First-principles data

* hexagonal Zr5Pb3O in P6_3/mcm, neutral vacant Pb site, 36-atom supercell: r²SCAN density of states N(E) averaged over approximately E_F ± 0.4 eV 0.585 states/eV per atom
* Hf2V3Rh in R-3m, Sc substituting for Hf, 1 in 8: MVS (remark: doubtful: the average over energy may be far from the value at the Fermi level itself, and can even change the other way) density of states N(E) averaged over approximately E_F ± 0.4 eV 0.840 states/eV per atom
* tetragonal ordered Mg4Ag3Al0.5Ga0.5 in I4/mmm: MS1 density of states N(E) averaged over approximately E_F ± 0.4 eV 0.292 states/eV per atom
* monoclinic Au4Cu in C2/m, neutral H interstitial, 30-atom supercell: LDA density of states N(E) averaged over approximately E_F ± 0.4 eV 0.272 states/eV per atom
* orthorhombic Zr2RuRh in Amm2: HSE06 density of states N(E) averaged over approximately E_F ± 0.4 eV 0.413 states/eV per atom
* A15 V3Sn: HSE06 density of states N(E) averaged over approximately E_F ± 0.4 eV 0.888 states/eV per atom
* tetragonal Pd5AuCu2 in I4/mmm: HSE06 density of states N(E) averaged over approximately E_F ± 0.4 eV 0.563 states/eV per atom
* monoclinic Zr3W3N4 in C2: v2-sregTM density of states N(E) averaged over approximately E_F ± 0.4 eV 0.453 states/eV per atom